Computed values

Task: estimate the HSE06 hybrid DFT result for La2OTeS (space group Ima2) (remark: doubtful: it includes the strain energy of another functional's geometry).
Answer: energy of mixing from La2OS2 and La2OTe2 in the Ibam structure 60.91 meV/atom